First-principles data

Q: What does r2SCAN+rVV10 give for a 4-atom Zn cluster on bare Si(100), with buckled dimers (p(2×2)) (lowest form found, unreacted with the surface) (remark: this method missed its lab check; may include a change of the surface itself)?
A: The energy to detach one atom as an isolated adatom is 0.32 eV.

Q: What does r2SCAN+rVV10+SOC give for a single-atom Ni adsorbate on the Se face of unsupported Janus 2H MoSSe monolayer (remark: such values missed their lab check)?
A: The transition level above valence band (+1/0) is -0.14 eV, the transition level below conduction band (+1/0) is 1.73 eV and the transition level relative to the vacuum level (+1/0) is -5.95 eV.

Q: What does optB88-vdW//rev-vdW-DF2 give for Si2H6* → SiH3SiH2* + H* on the Si-terminated NbSi2(10-12) surface with 7.8 CH3/nm² preadsorbed (in-plane cell area 1.53 nm²) (remark: the same calculation in rev-vdW-DF2 missed its lab check on clean surfaces' barriers; the surface itself rearranges; an adsorbed state may be short-lived; it may split as it lands; the layer rearranges into a higher form than its reference, and a lower one may exist; may include a further rebuilding of the surface; only an estimate, as no saddle converged)?
A: The activation barrier from the adsorbed reactant is 0.44 eV.

Task: estimate the PBE0-D3(BJ)/SMD//B3LYP-D4 result for the aqueous cleavage of the Si-O bond of SiF-O at a corner of the prism Si6O9, on the edge between its two triangles, whose other corners bear H (a cluster model of SiO2) by F⁻ (microsolvated by 3 extra waters, 1 mol/L etchant, associative route) (remark: this method missed its lab check).
Answer: Gibbs energy barrier at 25 °C (largest rise from the reactants or any minimum reached first) 55.2 kJ/mol and log10 of the Eyring rate per bond in s⁻¹ (25 °C, 1 mol/L of etchant) 3.1

Q: What does B2GP-PLYP-D3(BJ)//ωB97X-D3(BJ) give for the gas-phase ion-pair formation e⁻ + TiCl3(hfac) → TiCl3⁺ + hfac⁻ + e⁻ (hfac: hexafluoroacetylacetonato) (remark: not checked against measurements)?
A: The thermochemical threshold energy at 0 K is 8.72 eV.

Q: What does HSE06 give for a S_Zn center in zinc blende ZnS (F-43m) (minimum-energy configuration at every charge state) (remark: not checked against measurements)?
A: The relaxation volume (charge -1, Fermi level at the valence band top) is 11.5 Å³, the relaxation volume (charge -1, Fermi level at the conduction band bottom) is 1.4 Å³, the slope of the formation energy with tensile biaxial strain in the (001) plane (charge -1, Fermi level at the valence band top, minimum over orientations) is -55 meV/%, the slope of the formation energy with tensile biaxial strain in the (001) plane (charge -1, Fermi level at the valence band top, maximum over orientations) is -39 meV/%, the slope of the formation energy with tensile strain under uniaxial stress along [110] (charge -1, Fermi level at the valence band top, minimum over orientations) is -49 meV/% and the slope of the formation energy with tensile strain under uniaxial stress along [110] (charge -1, Fermi level at the valence band top, maximum over orientations) is -8 meV/%.

Task: estimate the harmonic transition-state theory on RPBE//rev-vdW-DF2 result for splitting of SiF(CH3)3* into co-products SiF(CH3)2* and CH3* on the (110) face of tungsten (remark: a lower path, on which other bonds change too, may exist; only an estimate, as no saddle converged).
Answer: log10 of the backward rate constant in s⁻¹ (300 °C, per site at unit coverages) -6.0 and log10 of the reaction probability per collision from the gas (300 °C) -20.5

Task: estimate the LAK on r2SCAN geometries result for the 108 O atoms in amorphous InGaO_x (In/Ga = 2/1) (defect-free, melt-quenched sample 4) (remark: such values missed their lab check; a learned potential made the glass).
Answer: mean size of the quadrupole coupling C_Q of ¹⁷O (over all) 3.17 MHz, mean size of the quadrupole coupling C_Q of ¹⁷O (over the 43 bonded to 3 metals) 4.24 MHz and mean size of the quadrupole coupling C_Q of ¹⁷O (over the 65 bonded to 4 metals) 2.46 MHz

Q: What does binary-encounter-Bethe (BEB) theory on G0W0 levels//ωB97X-D3(BJ) give for gaseous SiMe3(NCO) (name: (isocyanato)trimethylsilane) (remark: not checked against measurements)?
A: The total electron-impact ionization cross section at 12 eV is 0.250 Å², the total electron-impact ionization cross section at 15 eV is 1.53 Å², the total electron-impact ionization cross section at 20 eV is 5.39 Å², the total electron-impact ionization cross section at 30 eV is 11.1 Å², the total electron-impact ionization cross section at 50 eV is 15.9 Å² and the total electron-impact ionization cross section at 70 eV is 17.1 Å².

Experiment gives Ge (Fd-3m) a defect level above the valence band of 0.22 eV (for Ni, deep acceptor).
Task: estimate the DD-r2SCAN result for a Ni_Ge center in germanium (Ge) (minimum-energy configuration at every charge state) (remark: the spin is unsure).
Answer: transition level above valence band (0/-1) 0.22 eV, pressure coefficient of the transition level's height above the valence band (0/-1) -2 meV/GPa and pressure coefficient of the transition level's depth below the conduction band (0/-1) 50 meV/GPa

Q: What does HSE06 on r2SCAN geometries give for a struck N lattice atom in disilicon dinitride oxide (Si2N2O) (sinoite structure, c < b < a, PKA bonded to 3 Si, 200-atom supercell, 0 K, recoil along [-0.36 -1 0.1], 69° from the direction to a bonded neighbor, impact parameter 0.2 Å with the O atom 4.1 Å ahead, single trajectory, PKA energy 17.2 eV) (remark: not checked against measurements)?
A: The potential energy over the perfect crystal's (at the trajectory's highest frame) is 16.10 eV.

Task: estimate the r2SCAN result for silicon carbide (SiC) (F-43m) (stretched equally in all directions within (100), thickness unconstrained) (remark: not checked against measurements).
Answer: ideal biaxial strength (first peak of the true stress) 55.2 GPa, engineering biaxial strain at the peak stress 28 % and ratio of the ideal strength to the biaxial modulus 0.119

Task: estimate the r2SCAN+rVV10 result for Ca+Zr co-substituted rocksalt Al0.75Sc0.25N (cation-site fractions: 8.33% Ca, 8.33% Zr) (σ = 0, single SQS configuration, Al28Sc12Zr4Ca4N48) (remark: not checked against measurements).
Answer: lattice constant a 4.306 Å

Task: estimate the LAK + Landauer transport result for P substituting for Si at the Σ3 (112)[1-10] symmetric tilt grain boundary in fluorite CoSi2 (2.89 solute atoms per nm²) (remark: the same calculation in r2SCAN missed its lab check on pure metals' clean boundaries; the solute hardly binds there; the solute's site lies off the boundary plane; may not be converged).
Answer: specific resistance added to the clean boundary's 0.24 fΩ m², specific resistance 2.04 fΩ m², mean electron reflection probability 62.2 % and Landauer conductance per area 0.3048 ×10¹⁵ S/m²

Q: What does r2SCAN+rVV10 + harmonic transition-state theory on rescaled r2SCAN geometries and vibrations give for oxygen diffusing interstitially in Ta5N6 (P63/mcm) (in the (001) plane, where transport is slowest) (remark: not checked against measurements; the real crystal is probably full of vacancies, unlike this ideal one; a lower path may have been missed; most of the impurity would be trapped at vacancies, so a measured diffusivity would be lower)?
A: The log10 of the diffusivity in m²/s (100 °C) is -39.7, the log10 of the diffusivity in m²/s (400 °C) is -24.7, the log10 of the diffusivity in m²/s (800 °C) is -17.8, the activation energy of diffusion (Arrhenius slope at 400 °C) is 2.49 eV and the log10 of the diffusion prefactor D0 in m²/s (400 °C) is -6.1.

Q: What does LAK on r2SCAN geometries give for an O atom (bonded to 3 In and 1 Zn; to 2 In and 1 Zn without the defect; 3.97 Å from the defect) at interstitial H (charge -1; as a hydroxyl; nearest metals In at 2.4 Å, Zn at 2.5 Å, Zn at 2.5 Å, In at 2.6 Å and Zn at 3.4 Å) in amorphous InZnO_x (In/Zn = 1/2) (remark: such values missed their lab check; a learned potential made the glass; it may ionize in a larger cell; metals trap two of the electrons, and in HSE06 such forms are almost never as stable as charge +1; the sign means little, as η is near 1)?
A: The quadrupole coupling C_Q of ¹⁷O is -1.62 MHz.